{"formula": "Ge(111) with a full layer of H, one on each top Ge atom", "case": "etch step (*Ge)3GeBr + Br(g) → (*Ge)2GeBr2 + *Ge• (Br• breaking the Ge-Ge back bond), 1.25 nm² cell", "xc": "r2SCAN+rVV10", "remark": "its electronic state is in doubt; the saddle covers only part of the step; the saddle may be that of another motion; without the halogen atom's spin-orbit coupling", "ΔZPE‡ (separated reactants → TS) [eV]": 0.01}
{"formula": "amorphous-phase Zn2SiO4", "case": "reaction Si-O + NH3 → Si-NH2 + H-O of one molecule with one Si-O bond, at one 1.61 Å bond picked as typical, with the attacked Si bonded to 4 O, and the leaving O to 1 Si and 2 Zn at angles of 108° and 143° to the bond", "xc": "r2SCAN+rVV10", "remark": "a learned potential made the glass; other bonds change too; the attacked bond doesn't fully break", "zero-point vibrational energy (ZPVE) correction to the saddle-point energy relative to the free molecule and the gas-free glass [eV]": 0.07, "ZPE-corrected minus uncorrected reaction energy (both measured from the free gas and the empty glass) [eV]": 0.14}
{"formula": "amorphous Al3O3N", "case": "reaction Al-O + HBr → Al-Br + H-O of one molecule with one Al-O bond, at one 1.84 Å bond picked as typical, with the attacked Al bonded to 4 O and 1 N, and the leaving O to 3 Al at angles of 95° and 122° to the bond", "xc": "r2SCAN+rVV10", "remark": "a learned potential made the glass; other bonds change too; the attacked bond doesn't fully break", "zero-point vibrational energy (ZPVE) correction to the saddle-point energy relative to the free molecule and the gas-free glass [eV]": 0.01, "ZPE-corrected minus uncorrected reaction energy (both measured from the free gas and the empty glass) [eV]": 0.17}
{"formula": "a-SiCN:H with 21 at.% H (modeled as Si46N32C26H28)", "case": "reaction Si-H + H2 → Si-H + H2 of one molecule with one Si-H bond, at one 1.47 Å bond picked for a low transition state, with the attacked Si bonded to 1 H, 2 N and 1 C, and the leaving H to 1 Si", "xc": "r2SCAN+rVV10", "remark": "the glass is a bond-switching model; this glass's gap and easiest reactions may be those of defects; the highest of 2 saddles; the H passes by way of another atom", "zero-point vibrational energy (ZPVE) correction to the saddle-point energy relative to the free molecule and the gas-free glass [eV]": 0.11}
{"formula": "adsorbate-free monoclinic WO3(001)", "case": "reaction AlMe3 → AlMe2* + Me* (dissociative adsorption), 1.08 nm² cell", "xc": "r2SCAN+rVV10", "difference in zero-point energy between the transition state and the separated reactants [eV]": 0.09, "zero-point vibrational contribution to the energy of reaction, with the separated reactants as the zero of energy and the product as the final state [eV]": 0.11}
{"formula": "amorphous-phase InGaZnO4", "case": "reaction Zn-O + NH3 → Zn-NH2 + H-O of one molecule with one Zn-O bond, at one 1.97 Å bond picked as typical, with the attacked Zn bonded to 5 O, and the leaving O to 1 Ga, 1 Zn and 1 In at angles of 99° and 126° to the bond", "xc": "r2SCAN+rVV10", "remark": "a learned potential made the glass; other bonds change too; the attacked bond doesn't fully break", "zero-point vibrational energy (ZPVE) correction to the saddle-point energy relative to the free molecule and the gas-free glass [eV]": 0.04, "ZPE-corrected minus uncorrected reaction energy (both measured from the free gas and the empty glass) [eV]": 0.13}
{"formula": "hydrogenated amorphous silicon carbide (SiC:H) with 42% H (modelled as Si40C44H60)", "case": "reaction Si-CH3 + HBr → Si-Br + CH4 of one molecule with one Si-CH3 bond, at one 1.89 Å bond picked as typical, with the attacked Si bonded to 3 C and 1 Si, and the leaving C to 3 H and 1 Si at angles of 107°, 107° and 119° to the bond", "xc": "r2SCAN+rVV10", "remark": "the glass is a bond-switching model; the highest of 2 saddles; rough, as the saddle's unstable mode wasn't resolved", "zero-point vibrational energy (ZPVE) correction to the saddle-point energy relative to the free molecule and the gas-free glass [eV]": 0.15}
{"formula": "(110) face of rutile TiO2 without adsorbates", "case": "ligand transfer O* + PCl3 → O-PCl2* + Cl*, which hands Cl to a top Ti atom (originally bonded to 5 O), 1.15 nm² cell", "xc": "r2SCAN+rVV10", "remark": "its electronic state is in doubt; other bonds change too; sensitive to the slab's thickness; the saddle covers only a later part of the step", "ΔZPE‡ (separated reactants → TS) [eV]": 0.08}
{"formula": "amorphous-phase Si2N2O", "case": "reaction Si-N + HCl → Si-Cl + H-N of one molecule with one Si-N bond, at one 1.72 Å bond picked for a low transition state, with the attacked Si bonded to 1 O and 3 N, and the leaving N to 3 Si at angles of 87° and 122° to the bond", "xc": "r2SCAN+rVV10", "remark": "a learned potential made the glass; the highest of 2 saddles; the attacked bond doesn't fully break", "zero-point vibrational energy (ZPVE) correction to the saddle-point energy relative to the free molecule and the gas-free glass [eV]": 0.00}
{"formula": "amorphous-phase GeSe", "case": "reaction Ge-Se + HCl → Ge-Cl + H-Se of one molecule with one Ge-Se bond, at one 2.43 Å bond picked as typical, with the attacked Ge bonded to 2 Se and 1 Ge, and the leaving Se to 2 Ge at an angle of 104° to the bond", "xc": "r2SCAN+rVV10", "remark": "a learned potential made the glass; the attacked bond doesn't fully break", "zero-point vibrational energy (ZPVE) correction to the saddle-point energy relative to the free molecule and the gas-free glass [eV]": -0.04, "ZPE-corrected minus uncorrected reaction energy (both measured from the free gas and the empty glass) [eV]": 0.05}
{"formula": "phosphosilicate glass with one P to eight Si (modelled as Si32P4O74)", "case": "reaction P-O + HBr → P-Br + H-O of one molecule with one P-O bond, at one 1.55 Å bond picked as typical, with the attacked P bonded to 4 O, and the leaving O to 1 P and 1 Si at an angle of 152° to the bond", "xc": "r2SCAN+rVV10", "remark": "the glass is a bond-switching model; rough, as the saddle's unstable mode wasn't resolved", "zero-point vibrational energy (ZPVE) correction to the saddle-point energy relative to the free molecule and the gas-free glass [eV]": 0.11}
{"formula": "a-SiBCN containing 8 at.% H (Si28B24N54C8H10 cell)", "case": "reaction B-C + HBr → B-Br + H-C of one molecule with one B-C bond, at one 1.57 Å bond picked as typical, with the attacked B bonded to 2 N and 1 C, and the leaving C to 2 B and 2 Si at angles of 108°, 113° and 114° to the bond", "xc": "r2SCAN+rVV10", "remark": "the glass is a bond-switching model; other bonds change too; this glass's gap and easiest reactions may be those of defects", "zero-point vibrational energy (ZPVE) correction to the saddle-point energy relative to the free molecule and the gas-free glass [eV]": -0.01}
{"formula": "amorphous-phase TiSi2O6", "case": "reaction Ti-O + NH3 → Ti-NH2 + H-O of one molecule with one Ti-O bond, at one 1.79 Å bond picked as typical, with the attacked Ti bonded to 4 O, and the leaving O to 1 Si and 1 Ti at an angle of 129° to the bond", "xc": "r2SCAN+rVV10", "remark": "a learned potential made the glass; the attacked bond doesn't fully break", "zero-point vibrational energy (ZPVE) correction to the saddle-point energy relative to the free molecule and the gas-free glass [eV]": -0.03}
{"formula": "amorphous-phase As2Se3", "case": "reaction As-As + HCl → As-Cl + H-As of one molecule with one As-As bond, at one 2.5 Å bond picked as typical, with the attacked As bonded to 2 Se and 1 As, and the leaving As to 2 Se and 1 As at angles of 89° and 101° to the bond", "xc": "r2SCAN+rVV10", "remark": "a learned potential made the glass; the highest of 2 saddles", "zero-point vibrational energy (ZPVE) correction to the saddle-point energy relative to the free molecule and the gas-free glass [eV]": 0.03}